With r²SCAN, we obtain for intermetallic TiRhAuZn [P4mm] an elastic constant (C11) of 220 GPa, an elastic constant (C12) of 112 GPa, an elastic constant (C13) of 145 GPa, an elastic constant (C33) of 194 GPa, an elastic constant (C44) of 71.1 GPa and an elastic constant (C66) of 60.5 GPa. With r²SCAN, we obtain for intermetallic La3MgIr [P-1] a states at Fermi level with spin-orbit coupling of 0.86 per eV per atom and a cohesive energy with spin-orbit coupling of 4.35 eV/atom. Calculations on intermetallic Ni2RhIr3 [C2/c] with r²SCAN yield an energy of formation of 0.0 eV per atom. Calculations on intermetallic Y6Mg23Pt [Fm-3m] with r²SCAN yield a states at the Fermi level per eV per atom of its element (Y 4d) of 1.95 and a states at the Fermi level per eV per atom of its element (Pt 5d) of 0.15.